DFT results

crystal	symmetry	system	observed	method	remark	result
B2 MgY	-	-	-	PBE	-	average DOS within approximately ±0.2 eV of the Fermi level 1.257 states/eV per atom; average Fermi velocity 2.956 10⁵ m/s; ħω_p (directional average) 3.850 eV; ρ0λ averaged over transport directions 11.43 10⁻¹⁶ Ω m²
zincblende Si0.5Ge0.5	-	-	Si0.5Ge0.5 (alloy, amorphous): optical gap 1.45 eV (film, hydrogenated a-Si,Ge:H, about 50 at.% Ge, glow discharge, Tauc plot)	HSE06@PBE	-	calculated bandgap 1.1 eV
Li2NbO6Ta	R-3	[11-20] axis strained uniaxially by +1%	-	PBEsol	-	strain averaged over the two transverse directions -0.215 %
Al2S3 (aluminum sulfide)	Cc	at the lattice parameters of Ga2S3	-	PBE+D3(BJ)	-	electron band mass 0.31 m_e
AlGa2N3	Imm2	-	-	r²SCAN	-	volume per atom 11 A^3/atom
AlIn2N4Sc	P3m1	at the lattice parameters of In2GaAlN4	-	PET-MAD-S 1.6 (machine-learned potential)	-	Hill shear modulus 55.85 GPa; Young's modulus E in the Hill approximation 153.1 GPa; C11 279.7 GPa; C12 154.8 GPa; C13 150.4 GPa; C33 298.7 GPa
Cu4SnSiO8	P2/m	-1.5% biaxial strain in the (001) plane	-	PET-OMat-S (machine-learned potential)	-	total energy per atom referenced to zero strain 3.841 meV atom⁻¹; avg. in-plane stress (+ = tension) -3.961 GPa
TiSi2O6	C222	-1.5% biaxial strain in the (001) plane	-	r²SCAN	doubtful	electron band mass 3.79 m_e
Al2Ga3InP6	Cm	-	-	PET-MAD-S 1.6 (machine-learned potential)	-	volume per atom 21 A^3/atom
Se4SnTa	-	free-standing 2D crystal	-	AM05	-	average DOS within approximately ±0.2 eV of the Fermi level 0.440 states/eV per atom
ordered Mg0.6Zn0.4O	R-3m	(0001) biaxial strain, ε = -3%	-	r²SCAN	-	electron band mass 0.36 m_e
Cu	Fm-3m	-	C11 169 GPa (cubic, 298 K), C12 121.4 GPa (cubic, single crystal, 298 K)	WC	-	DOS at the Fermi level 0.286 states/eV per atom; average Fermi velocity 11.37 10⁵ m/s; C11 202.0 GPa; C12 153.6 GPa